First-principles data

Formula; Symmetry; System; Functional; Remark; Result
Sc2CuNi5Ge; Cm; -; DFT-r2SCAN; -; V/N 13.4 Å³ per atom
K2NaCoN6O12; Fm-3; neutral H interstitial defect, supercell of 44 atoms; DFT-HSE06; -; largest displacement magnitude among host-lattice atoms 0.335 Å
Ba2GeTe2F2; P-4m2; As dopant on a Te site, sublattice concentration 1/8; DFT-r2SCAN; -; ΔE_sub 1.26 eV
CrIrNi; -; (010) thin film, slab thickness of about 8 Å, indexed in the ordered cell, Cr atoms nearest the surface replaced with Mn; DFT-r2SCAN; doubtful; work function Φ 5.01 eV
LN-type ZnTiO3; -; Cu dopant on a Zn site, sublattice concentration 1/8; SevenNet-0 (machine-learned potential); doubtful; ΔE_sub 2.08 eV
CoCuAl2; Fm-3m; (110) surface, 4.1 Å film; r2SCAN+rVV10; -; surface energy 1.86 J m-2
(11-20)-oriented CsGeBiBr6 surface; P312; 7.3-Å-thick slab; DFT-PBEsol; -; surface energy 0.08 J m-2
(10-10)-oriented Y3ZnGa2 surface; P-3m1; 4.3-Å-thick slab; DFT-r2SCAN; -; "mean nearest-neighbour (NN) spacing 2.954 Å; z_max − z_min of the slab's atomic positions 2.984 Å; shortest interatomic distance 2.907 Å"